Calculated properties

When a surface Hf atom (bonded to 5 O and F, and to Cl of the adsorbate; 3.4 Å below the adsorbate-free surface's top heavy atom) beside intact adsorbed SiCl4 on amorphous HfO2 with 6.7 F atoms/nm² (at a coverage of 0.84/nm²) is calculated with PBEsol ΔSCF on r2SCAN+rVV10 geometries (remark: its lab check passed, but had no case like this; one small patch, and a learned potential made the glass; the surface is metastable, as it has a lower form; at best metastable, as a reacted form is lower; less sure for a transition metal in a compound), the XPS chemical shift of Hf 4f7/2 from the substrate component is 0.66 eV.